DFT results

Crystal, Space group, Theory, Result
Ca2TeI2, P-3m1, r2SCAN+rVV10, total magnetic moment per atom 0.00 Bohr magnetons per atom
Pt2SI2, I41/amd, HSE06, calculated band gap 1.89 eV
AgCaO2, C2/m, r2SCAN, ρ 5.45 g/cc; signed distance to the hull of all other phases (positive above) 73 meV per atom; cohesive energy (E_coh) 4.32 eV/atom
Mg2PCl, R-3m, r2SCAN+rVV10, volume per atom 20.0 Å3/atom